Simulation summary

Q: What does MS1 give for Hf3ZrTi2Ni2 (I4mm) (remark: doubtful: it includes the strain energy of another functional's geometry)?
A: The energy of mixing from Hf2TiNi and Zr2TiNi in the P4/mmm structure is 0.165 meV/atom.